formula  case  method  remark  log10 of the reaction rate per bond in 1/s from the Eyring equation at 80 °C with 1 M etchant
nucleophilic cleavage of the Si–Cl bond in Si(SiH3)3–Cl (a cluster model for Si following a halogen etch) by the F⁻ anion in aqueous media  explicit solvation by 6 further H2O, 1 mol dm⁻³ etchant, by an associative mechanism  r2SCAN-D4/SMD//B3LYP-D4  this method missed its lab check; the change with temperature is unreliable; rough, as its top isn't a saddle  5.3